DFT results

Q: What does PBEsol give for Si with 1 B and 2 O added and 2 host atom(s) removed (charge state −1, configuration 042383)?
A: The energy difference ΔE with respect to the starting configuration is -0.24 eV.